DFT results

Crystal; Symmetry; Method; Remark; E_form [eV per atom]
ZrRuCoAl; F-43m; DFT (PBEsol); -; -0.62
Co5CuP; P4/mmm; SevenNet-l3i5 (machine-learned potential); -; -0.07
tetragonal Al4NiCoRu2; P4/mmm; OFR2; -; -0.64
hexagonal Al3Ir6Y2B; P-6m2; DFT (r2SCAN); -; -0.81
Y2CoCrO6; R-3; hybrid DFT (HSE06); -; -2.77
trigonal AgYTe2; P-3m1; AM05; -; -0.89
AgCd2AlS4; Ama2; DFT (r2SCAN); -; -0.79
cubic Sc2Ca6O; Fm-3m; hybrid DFT (HSE06); -; -0.38
orthorhombic GaHf3C; Cmcm; hybrid DFT (HSE06); doubtful: it includes the strain energy of another functional's geometry; -0.77
PbMgS2; Pmmn; MACE-MPA-0 (machine-learned potential); -; -0.88
rhombohedral PdNa2I6; R-3; HSE06+D3(BJ); -; -1.02
Rb2AlGaS4; C2; DFT (r2SCAN); -; -1.35